Crystal, Space group, System, Method, Result
CdInO₄Sc, R3m, -3% biaxial strain in the (11-20) plane, DFT (PBEsol), average in-plane stress (tensile positive) -4.681 GPa
Br₃Cl₃Cs₂PbSn, Pm, at 4.5 GPa, HSE06@PBE, theoretical bandgap 1.73 eV